1. Al1 Er2 In1 La2 Mg2 (No. 115), species: O2: r2SCAN energy given off on taking up O2 13.12 eV per molecule, mass that the first step takes up as O2 3.0 %
2. Ac1 O3 Pd1 (No. 62): r2SCAN (remark: the crystal is unstable) energy given off on taking up O2 1.19 eV per molecule
3. β-InSe (No. 194): r2SCAN+rVV10 energy given off on taking up O2 5.63 eV per molecule, mass that the first step takes up as O2 4.1 %